We ran r²SCAN+rVV10 on Hf(NO3)4 adsorbed on a full inhibitor layer of bis(dimethylamino)dimethylsilane (bound by SiMe2(NMe2)2 + H* → SiC4H12N* + C2H7N; 2.1 per nm²), less one molecule per cell, on a-SiO<sub>2</sub> with an OH site density of 4.1 sites/nm² (1.45 nm² cell) (remark: one patch of a glass that a learned potential made; the reference layer relaxed to a lower form; the slab has a lower form) and found that its shortest distance from the molecule's O to the surface's Si is 3.03 Å, its height of the precursor's Hf above the undisturbed layer's top heavy atom is -0.7 Å and its net Bader charge of the adsorbed molecule is -0.05 e.